First-principles data

Formula  Case  Method  Remark  Effective U for charge state +1 [eV]  Effective U for charge state 0 [eV]
an O vacancy near the interface of orthorhombic HfO2(100) on amorphous Al2O3  0.1 Å into the orthorhombic HfO2 from interface 2, at a site bonded to 1 Al + 2 Hf  HSE06  one site in one model; this method missed its lab check  -0.73  1.64